| Crystal | Space group | Theory | Result |
|---|---|---|---|
| CDyRh₃ | #221 | DFT-r2SCAN | mean Bader charge on dysprosium atoms 1.63 e; mean Bader charge on rhodium atoms -0.28 e; mean Bader charge on carbon atoms -0.79 e |
| GeNi₂Zr | #63 | DFT-r2SCAN | mean Bader charge on nickel atoms -0.56 e; mean Bader charge on zirconium atoms 1.65 e; mean Bader charge on germanium atoms -0.53 e |
| SmPtAs | P63/mmc | DFT-r2SCAN | mean Bader charge on samarium atoms 1.74 e; mean Bader charge on platinum atoms -1.10 e; mean Bader charge on arsenic atoms -0.64 e |
| Am6ReO12 | R-3 | DFT-r2SCAN | mean Bader charge on americium atoms 2.09 e; mean Bader charge on rhenium atoms 2.65 e; mean Bader charge on oxygen atoms -1.27 e |
| CdLi₄Pt₂Zn | #115 | DFT-r2SCAN | mean Bader charge on lithium atoms 0.85 e; mean Bader charge on platinum atoms -1.68 e; mean Bader charge on cadmium atoms -0.11 e; mean Bader charge on zinc atoms 0.06 e |
| AuTa₂ | #139 | DFT-r2SCAN | mean Bader charge on tantalum atoms 0.49 e; mean Bader charge on gold atoms -0.98 e |
| CaHfSb₃Zn | #11 | r2SCAN+rVV10 | mean Bader charge on calcium atoms 1.41 e; mean Bader charge on hafnium atoms 1.54 e; mean Bader charge on zinc atoms 0.16 e; mean Bader charge on antimony atoms -1.04 e |
| Al₄Nb₂Zr | #139 | DFT-r2SCAN | mean Bader charge on zirconium atoms 1.34 e; mean Bader charge on niobium atoms 0.06 e; mean Bader charge on aluminum atoms -0.36 e |
| Y2Ni3Zn | Fmmm | DFT-r2SCAN | mean Bader charge on yttrium atoms 1.69 e; mean Bader charge on nickel atoms -0.94 e; mean Bader charge on zinc atoms -0.56 e |
| Zr2NiZn3 | P63/mmc | DFT-r2SCAN | mean Bader charge on zirconium atoms 1.18 e; mean Bader charge on nickel atoms -0.87 e; mean Bader charge on zinc atoms -0.49 e |
| La₃O₈PbV | #63 | DFT-r2SCAN | mean Bader charge on lead atoms 1.32 e; mean Bader charge on lanthanum atoms 2.16 e; mean Bader charge on vanadium atoms 2.22 e; mean Bader charge on oxygen atoms -1.25 e |
| 1T-LiS₂V | - | DFT-r2SCAN | mean Bader charge on lithium atoms 0.90 e; mean Bader charge on vanadium atoms 1.54 e; mean Bader charge on sulfur atoms -1.22 e |
| La₆Mg₂₃ | #225 | DFT-r2SCAN | mean Bader charge on lanthanum atoms 0.90 e; mean Bader charge on magnesium atoms -0.23 e |
| La₂Mg₃Ni₂Zn | #8 | DFT-r2SCAN | mean Bader charge on lanthanum atoms 1.08 e; mean Bader charge on magnesium atoms 1.13 e; mean Bader charge on nickel atoms -2.22 e; mean Bader charge on zinc atoms -0.87 e |
| AgBaGdSSe₂ | #63 | r2SCAN+rVV10 | mean Bader charge on silver atoms 0.18 e; mean Bader charge on barium atoms 1.47 e; mean Bader charge on gadolinium atoms 1.87 e; mean Bader charge on selenium atoms -1.17 e; mean Bader charge on sulfur atoms -1.18 e |
| CuO₁₀P₂Ti₂ | #14 | DFT-r2SCAN | mean Bader charge on copper atoms 1.31 e; mean Bader charge on titanium atoms 2.38 e; mean Bader charge on phosphorus atoms 3.91 e; mean Bader charge on oxygen atoms -1.39 e |